{"formula": "H-terminated Si(001)-(2×1) with nonrebonded SB steps", "case": "reaction GeH2(g) + H* → GeH3* (insertion in a surface bond) at a surface Si atom at a step's edge, slab model with a 4.73 nm² lateral cell", "xc": "r2SCAN+rVV10", "length of the new Ge-Si bond in the product [Å]": 2.39, "length of the new Ge-H bond in the product [Å]": 1.52}